DFT results

## KMnBr3 (Pnma), at 300 K
r2SCAN+U+rVV10 results
a-axis κph within one 100 nm crystallite: 0.56 W/m-K
grain-interior phonon thermal conductivity parallel to b at 100 nm grain size: 1.3 W/m-K
intragranular κ_lat along the c axis (grain size 100 nm): 0.49 W/m-K

## KLa2NbO6 (C2/m), at 300 K
DFT-r2SCAN results
a-axis κph within one 100 nm crystallite: 2.9 W/m-K
grain-interior phonon thermal conductivity parallel to b at 100 nm grain size: 3.3 W/m-K
intragranular κ_lat along the c axis (grain size 100 nm): 2.2 W/m-K

## KYO2 (R-3m), at 600 K
DFT-r2SCAN results
a-axis κph within one 100 nm crystallite: 4.2 W/m-K
grain-interior phonon thermal conductivity parallel to b at 100 nm grain size: 4.2 W/m-K
intragranular κ_lat along the c axis (grain size 100 nm): 1.8 W/m-K

## low-temperature GeS2 (Fdd2), at 300 K
r2SCAN+rVV10 results
a-axis κph within one 100 nm crystallite: 1.2 W/m-K
grain-interior phonon thermal conductivity parallel to b at 100 nm grain size: 0.87 W/m-K
intragranular κ_lat along the c axis (grain size 100 nm): 0.46 W/m-K